Computed values

Ag9In2Bi (space group P2/m) | DFT-PBEsol | average of the 12 shortest interatomic distances from the Bi site 3.017 Å
monoclinic Mg<sub>2</sub>HgIn<sub>2</sub>Bi (space group Pm, monoclinic) | DFT-PBEsol | average of the 12 shortest interatomic distances from the Bi site 3.312 Å